| crystal | symmetry | theory | result |
|---|---|---|---|
| gamma-Na2B4O7 | P-1 | r2SCAN + spin-orbit coupling | magnitude of the valence-band spin splitting 0.00 meV; coefficient α of the SOC-induced valence-band spin splitting 0.00 eV Å; conduction band spin-splitting energy 0.00 meV; conduction-band spin-splitting constant α 0.00 eV Å |
| NaAgCdS2 | P3m1 | r2SCAN + spin-orbit coupling | magnitude of the valence-band spin splitting 0.00 meV; coefficient α of the SOC-induced valence-band spin splitting 0.06 eV Å; conduction band spin-splitting energy 0.00 meV |
| SrGa2Si2O8 feldspar | - | r2SCAN + spin-orbit coupling | magnitude of the valence-band spin splitting 0.00 meV; coefficient α of the SOC-induced valence-band spin splitting 0.00 eV Å; conduction band spin-splitting energy 0.00 meV; conduction-band spin-splitting constant α 0.00 eV Å |
| C18H18GeSn | P-1 | r2SCAN + spin-orbit coupling | magnitude of the valence-band spin splitting 0.00 meV; coefficient α of the SOC-induced valence-band spin splitting 0.00 eV Å; conduction band spin-splitting energy 0.00 meV; conduction-band spin-splitting constant α 0.00 eV Å |
| Ba3Zr2O7 | I4/mmm | r2SCAN + spin-orbit coupling | magnitude of the valence-band spin splitting 0.00 meV; coefficient α of the SOC-induced valence-band spin splitting 0.00 eV Å; conduction band spin-splitting energy 0.00 meV; conduction-band spin-splitting constant α 0.00 eV Å |
| Fr2LiBiI6 | Fm-3m | r2SCAN + spin-orbit coupling | magnitude of the valence-band spin splitting 0.00 meV; coefficient α of the SOC-induced valence-band spin splitting 0.00 eV Å; conduction band spin-splitting energy 0.00 meV; conduction-band spin-splitting constant α 0.00 eV Å |
| Mg2OsH6 | Fm-3m | r2SCAN + spin-orbit coupling | magnitude of the valence-band spin splitting 0.00 meV; coefficient α of the SOC-induced valence-band spin splitting 0.00 eV Å; conduction band spin-splitting energy 0.00 meV; conduction-band spin-splitting constant α 0.00 eV Å |
| Cs4AgAuSb2 | C2/m | r2SCAN + spin-orbit coupling | magnitude of the valence-band spin splitting 0.00 meV; coefficient α of the SOC-induced valence-band spin splitting 0.00 eV Å; conduction band spin-splitting energy 0.00 meV; conduction-band spin-splitting constant α 0.00 eV Å |
| Rb2Ca2UO6 | C2/m | r2SCAN + spin-orbit coupling | magnitude of the valence-band spin splitting 0.00 meV; coefficient α of the SOC-induced valence-band spin splitting 0.00 eV Å; conduction band spin-splitting energy 0.00 meV; conduction-band spin-splitting constant α 0.00 eV Å |
| Na2LiAlF6 | P21/c | r2SCAN + spin-orbit coupling | magnitude of the valence-band spin splitting 0.00 meV; coefficient α of the SOC-induced valence-band spin splitting 0.00 eV Å; conduction band spin-splitting energy 0.00 meV; conduction-band spin-splitting constant α 0.00 eV Å |
| C18H6Ca3O12 | R-3 | r2SCAN + spin-orbit coupling | magnitude of the valence-band spin splitting 0.00 meV; coefficient α of the SOC-induced valence-band spin splitting 0.00 eV Å; conduction band spin-splitting energy 0.00 meV; conduction-band spin-splitting constant α 0.00 eV Å |
| Cu2O3 | Fdd2 | r2SCAN + spin-orbit coupling | magnitude of the valence-band spin splitting 1 meV; conduction band spin-splitting energy 13 meV |
| C22H29BO4 | P1 | r2SCAN + spin-orbit coupling | magnitude of the valence-band spin splitting 0.00 meV; conduction band spin-splitting energy 0.00 meV |
| BiPCl | C2/m | r2SCAN + spin-orbit coupling | magnitude of the valence-band spin splitting 0.00 meV; coefficient α of the SOC-induced valence-band spin splitting 0.00 eV Å; conduction band spin-splitting energy 0.00 meV; conduction-band spin-splitting constant α 0.00 eV Å |
| Rb2TiPoS2 | Cmcm | r2SCAN + spin-orbit coupling | magnitude of the valence-band spin splitting 0.00 meV; coefficient α of the SOC-induced valence-band spin splitting 0.00 eV Å; conduction band spin-splitting energy 0.00 meV; conduction-band spin-splitting constant α 0.00 eV Å |
| C20H16 | P-1 | r2SCAN + spin-orbit coupling | magnitude of the valence-band spin splitting 0.00 meV; coefficient α of the SOC-induced valence-band spin splitting 0.00 eV Å; conduction band spin-splitting energy 0.00 meV; conduction-band spin-splitting constant α 0.00 eV Å |